Computed values

Mo2As3P (space group P1) / HSE06 / calculated band-gap energy 0.0 eV
monoclinic La4IrRh3Au2 (space group Cm) / r2SCAN / average volume per atom 23 Å³ per atom
Ti3In2Se6 (space group C2/m), (010) surface, 5.3 Å film / HSE06 / calculated band-gap energy 0.9 eV
CrP (space group I41md), (100) surface, 9.0 Å film / r2SCAN (remark: doubtful: it includes the strain energy of another functional's geometry) / surface formation energy 1.9 J m⁻²
Mg3PdGa2Al3 (space group P-62m), (10-10) surface, 17.8 Å film / HLE17 / density of electronic states g(E) within roughly 0.2 eV on either side of the Fermi level 0.387 states/eV per atom
tetragonal Mg2Pd2Pt4B (space group I4/mmm) / PBEsol / average volume per atom 14 Å³ per atom
Fe (space group Fm-3m), Ir substituting for Fe, 1 in 27 / PBEsol+DMFT / largest screened d-shell local moment in the paramagnetic phase 0.712 μ_B / largest unscreened (instantaneous) d-shell local moment 1.964 μ_B
cubic LaYMn2Al6 (space group Fm-3m) / PET-OMat-S (machine-learned potential) / transverse acoustic velocity v_T in polycrystalline form 3.448 km/s / θ_D^el 424.4 K